Computed values

monoclinic Ca2O6V (P21/c, #14) was studied in r2SCAN+U, where its maximum local magnetic moment equals 0.31 Bohr magnetons, its saturation magnetisation μ_0M_s equals 0.00 T and its energy of the lowest non-ferromagnetic order relative to the ferromagnetic state equals -6 meV per magnetic atom.

Within r2SCAN+U+rVV10, orthorhombic Ga2NiO4 (Imma, #74) is found to have a maximum local magnetic moment of 1.68 Bohr magnetons, a saturation magnetisation μ_0M_s of 0.00 T and an energy of the lowest non-ferromagnetic order relative to the ferromagnetic state of -6 meV per magnetic atom.

Within DFT (r2SCAN), FeB4 (Pnnm) (remark: the magnetic order is undecided) is found to have a maximum local magnetic moment of 0.13 Bohr magnetons, a saturation magnetisation μ_0M_s of 0.06 T, a magnitude of the spin polarization at the Fermi level of 58 % and an energy of the lowest non-ferromagnetic order relative to the ferromagnetic state of 2 meV per magnetic atom.

Within DFT (r2SCAN), CoBe6 (R-3) is found to have a maximum local magnetic moment of 0.94 Bohr magnetons, a saturation magnetisation μ_0M_s of 0.21 T, a magnitude of the spin polarization at the Fermi level of 2 % and an energy of the lowest non-ferromagnetic order relative to the ferromagnetic state of 12.1 meV per magnetic atom.